Simulation summary

With DD-PBE0 on HSE06 geometries, we obtain for the magnesium-oxygen pair (MgAl–ON) in AlN (charge +1, spin 1/2, about Cs symmetry, nucleus: N with 3 Al at 1.91 Å and 1 Mg at 2.21 Å, with the most spin) an isotropic ¹⁴N hyperfine coupling a of 14.9 MHz, an axial ¹⁴N hyperfine coupling b (A∥ = a + 2b) of 29.4 MHz, a quadrupole coupling eQVzz/h of ¹⁴N of 5.02 MHz and a net spin on the atom (in its Voronoi cell) of 0.620 electrons.
With HSE06, we obtain for the vacancy-hydrogen pair (V_B–H_i) in c-BN (charge 0, spin 1, about C3v symmetry, nucleus: N with 3 B at 1.51 to 1.53 Å, with the most spin, mean of 3 alike) an isotropic ¹⁴N hyperfine coupling a of 21.8 MHz, an axial ¹⁴N hyperfine coupling b (A∥ = a + 2b) of 14.1 MHz, a quadrupole coupling eQVzz/h of ¹⁴N of 1.77 MHz, a field-gradient asymmetry η of 0.11, a net spin on the atom (in its Voronoi cell) of 0.517 electrons and a net s spin on the atom (in its PAW sphere) of 0.022 electrons.
Calculations on the iron-zinc pair (FeGa–ZnGa) in GaN (charge 0, spin 2, about C1 symmetry, nucleus: N with 1 Fe at 1.95 Å and 3 Ga at 1.95 to 1.97 Å, 1.95 Å from the atom with the most spin) with DD-PBE0 on HSE06 geometries yield an isotropic ¹⁴N hyperfine coupling a of 6.94 MHz, an axial ¹⁴N hyperfine coupling b (A∥ = a + 2b) of 1.51 MHz, a quadrupole coupling eQVzz/h of ¹⁴N of -0.76 MHz and a net spin on the atom (in its Voronoi cell) of 0.171 electrons.
Calculations on the gallium-nitrogen pair (GaIn–NO) in bixbyite In2O3 (charge +2, spin 1/2, on the In site with 6 O at a mean 2.19 Å, about C1 symmetry, nucleus: N with 1 O at 1.36 Å, 1 Ga at 1.92 Å and 1 In at 2.54 Å, part of the defect and with the most spin) with HSE06 yield an isotropic ¹⁴N hyperfine coupling a of 31.2 MHz, an axial ¹⁴N hyperfine coupling b (A∥ = a + 2b) of 35.9 MHz, a quadrupole coupling eQVzz/h of ¹⁴N of -5.07 MHz, a field-gradient asymmetry η of 0.68, a net spin on the atom (in its Voronoi cell) of 0.713 electrons and a net s spin on the atom (in its PAW sphere) of 0.020 electrons.
With PBEsol on HSE06 geometries, we obtain for the silver-nitrogen pair (AgZn–NO) in ZnO (charge -1, spin 1/2, about C3v symmetry, nucleus: N with 3 Zn at 1.92 Å and 1 Ag at 2.14 Å, part of the defect and with the most spin) an isotropic ¹⁴N hyperfine coupling a of 15.8 MHz, an axial ¹⁴N hyperfine coupling b (A∥ = a + 2b) of 21.0 MHz, a quadrupole coupling eQVzz/h of ¹⁴N of 3.52 MHz and a net spin on the atom (in its Voronoi cell) of 0.456 electrons.
With r2SCAN on HSE06 geometries, we obtain for the nitrogen-oxygen pair (NO–ON) in sinoite (Si2N2O) (charge -1, spin 1/2, about C1 symmetry, nucleus: N with 3 Si at 1.73 to 1.74 Å, 2.69 Å from the atom with the most spin) (remark: this charge is never the stable one; in a test radical the isotropic part was over 25% off the all-electron value) an isotropic ¹⁴N hyperfine coupling a of 10.2 MHz and an axial ¹⁴N hyperfine coupling b (A∥ = a + 2b) of 2.62 MHz.
Calculations on the aluminum-nitrogen pair (AlZr–NO) in monoclinic ZrO2 (P21/c, no. 14) (charge +3, spin 1/2, on the O site with 3 Zr at a mean 2.09 Å, about C1 symmetry, nucleus: N with 2 O at 1.30 to 1.35 Å, 1 Al at 1.92 Å and 1 Zr at 2.86 Å, part of the defect and with the most spin) with PBEsol on HSE06 geometries yield an isotropic ¹⁴N hyperfine coupling a of 23.1 MHz, an axial ¹⁴N hyperfine coupling b (A∥ = a + 2b) of 29.2 MHz, a quadrupole coupling eQVzz/h of ¹⁴N of 4.63 MHz and a net spin on the atom (in its Voronoi cell) of 0.497 electrons.
Calculations on the germanium-phosphorus pair (GeSi–PSi) in β-Si3N4 (charge 0, spin 1/2, about C1 symmetry, nucleus: N with 1 P at 1.57 Å, 1 Si at 1.72 Å and 1 Ge at 2.02 Å, 2.02 Å from the atom with the most spin) with PBEsol on HSE06 geometries (remark: this charge is never the stable one) yield an isotropic ¹⁴N hyperfine coupling a of 107 MHz, an axial ¹⁴N hyperfine coupling b (A∥ = a + 2b) of 4.90 MHz, a quadrupole coupling eQVzz/h of ¹⁴N of -2.33 MHz and a net spin on the atom (in its Voronoi cell) of 0.145 electrons.
With r2SCAN on HSE06 geometries, we obtain for the magnesium-nitrogen pair (MgAl–NO) in α-Al2O3 (charge +3, spin 1/2, about C1 symmetry, nucleus: N with 2 O at 1.34 to 1.35 Å and 1 Mg at 2.11 Å, part of the defect and with the most spin) (remark: in a test radical the isotropic part was over 25% off the all-electron value) an isotropic ¹⁴N hyperfine coupling a of 56.8 MHz and an axial ¹⁴N hyperfine coupling b (A∥ = a + 2b) of 40.6 MHz.
With HSE06, we obtain for the nitrogen-silicon pair (NO–SiY) in cubic Y2O3 (Ia-3, no. 206) (charge +3, spin 1/2, on the Y site with 6 O at a mean 2.28 Å, about C1 symmetry, nucleus: N with 1 O at 1.38 Å, 1 Si at 1.81 Å and 1 Y at 2.48 Å, part of the defect and with the most spin) an isotropic ¹⁴N hyperfine coupling a of 32.8 MHz, an axial ¹⁴N hyperfine coupling b (A∥ = a + 2b) of 38.7 MHz, a quadrupole coupling eQVzz/h of ¹⁴N of -5.47 MHz, a field-gradient asymmetry η of 0.75, a net spin on the atom (in its Voronoi cell) of 0.739 electrons and a net s spin on the atom (in its PAW sphere) of 0.021 electrons.